According to DFT-r2SCAN, YMgSn₂ [P4/mmm] has an interband ε2 (3 eV) of 12 and an interband ε2 (5 eV) of 8.6.

At the DFT-r2SCAN level, YZr2Fe [Immm] shows a resistivity times mean free path along worst axis of 28.9 ×10⁻¹⁶ Ω m².

At the DFT-r2SCAN level, SrTiO₃ [R3̄] shows a quadrupole coupling size (Ti) of 0.783 MHz, a highest NQR line (Ti) of 0.168 MHz, a field gradient Vzz (O) of -0.71 ×10²¹ V/m², a field gradient's asymmetry (O) of 0.60, a quadrupole coupling size (O) of 0.439 MHz and a highest NQR line (O) of 0.124 MHz.

At the DFT-r2SCAN level, YbMgTl₂ [Fm3̄m] shows a permittivity at 633 nm (ε1) of -20 and a permittivity at 633 nm (ε2) of 11.